DFT results

Q: What does r2SCAN meta-GGA give for the sodium mercury fluoride Na₃HgF₆ (R3)?
A: The magnetic moment is 0.10 μB per atom.

Q: What does r2SCAN meta-GGA give for La2NiSi3 (Fmmm)?
A: The interband ε2 (3 eV) is 14 and the interband ε2 (5 eV) is 9.5.